Computed values

crystal & symmetry & case & theory & remark & result \\
\hline
double perovskite Ba2YSbO6 & Fm-3m & Mo substituting for Sb, 1 in 4 & PBEsol+SOC & - & net magnetic moment of the simulation cell (spin only) 0.993 μ_B; largest local magnetic moment (spin contribution) 0.722 μ_B; maximum absolute m$_{orb}$ over all atomic sites 0.282 μ_B \\
Mn$_{2}$NiO$_{8}$ & - & iron replacing manganese (FeMn) in a sheet, substitution level 1/6 & PBEsol+U & - & net magnetic moment of the simulation cell (spin only) 7 μ_B; largest local magnetic moment (spin contribution) 1.522 μ_B \\
Cd2HgZnTe4 & R3m & Bi substituting for Te (next to 1 Cd and 3 Hg), 1 in 16 & PBEsol & doubtful: the moment doesn't fit the electron count, so bands are partly filled on this k-mesh & net magnetic moment of the simulation cell (spin only) 0.556 μ_B; largest local magnetic moment (spin contribution) 0.109 μ_B \\
CdGa$_{2}$SnAs$_{4}$ & #121 & bismuth replacing tin (BiSn), substitution level 1/5 & r2SCAN+rVV10 & doubtful & net magnetic moment of the simulation cell (spin only) 0.250 μ_B; largest local magnetic moment (spin contribution) 0.032 μ_B \\